Calculated properties

PdCr2Se4 in #227 by r2SCAN meta-GGA -> volume-specific absorption cross-section σ_abs/V of a small sphere in H₂O (400–700 nm) 13 μm²/μm³, volume-specific absorption cross-section σ_abs/V of a small sphere in H₂O (700–1350 nm) 13 μm²/μm³
LiCl5 in #8 by r²SCAN+rVV10 -> hull distance 41 meV per atom, crystal binding energy relative to isolated atoms 2.17 eV per atom, ρ_calc 2.09 g/cc
SrCaCo in C2/m by r²SCAN+rVV10 -> logarithmic derivative of the magnetic moment with respect to volume 0.37, bulk modulus (K) 17.1 GPa
Ag3PdF6 in #14 by r2SCAN meta-GGA -> conduction-band density-of-states effective mass 3.3 m_e, effective density of states in the conduction band at 300 K 1.5e+20 per cm³, gap to the next-higher conduction band in the same spin channel 0.00 eV, E_CBM(opposite spin) − E_CBM 0.37 eV, hole effective mass m_h* 1.9 m_e, density of states effective mass of holes 1.2 m_e